Computed values

Formula	Symmetry	Case	Functional	Result	measured
zinc-blende SiGe	F-43m	(110) surface, 9.8 Å film, hydrogen-capped	LAK	ionization potential (IP) 4.77 eV	-
tetragonal ordered Zr$_{0.5}$Ti$_{0.5}$O$_{2}$	I$\bar{4}$m2, no. 119	(1 0 0) face, 5.8 Å film	GGA-PBEsol	electron affinity χ 4.09 eV	-
orthorhombic Au-In-Sn compound AuIn$_{2}$Sn$_{2}$	Fmm2, no. 42	-	GGA-PBEsol	average DOS within approximately ±0.2 eV of the Fermi level 0.449 states/eV per atom	-
trigonal lanthanum yttrium oxide (La$_{5}$YO$_{9}$)	P3m1, no. 156	point defect V$_{\mathrm{La}}^{0}$ (site 3 of 5), 45-atom cell, from the pure elements	GGA-PBEsol	defect formation energy 12.82 eV	-
cubic Mg-Al compound MgAl$_{2}$	Fd$\bar{3}$m, no. 227	-	GGA-PBEsol	lattice constant a 7.629 angstrom	-
LaY2ScO6	R3	-	SevenNet-l3i5+D3(BJ) (machine-learned potential)	atomic volume 14.2 Å³ per atom	-
trigonal ordered Cd$_{0.5}$Hg$_{0.5}$S	P3m1, no. 156	(11$\bar{2}$0) face, 6.2 Å film	GGA-PBEsol	computed smallest direct gap 1.673 eV	-
wurtzite indium(III) nitride	P6$_{3}$mc, no. 186	(11$\bar{2}$0) face, 10.7 Å film	GGA-PBEsol	electron affinity χ 5.07 eV	InN (P63mc): electron affinity = 5.8 eV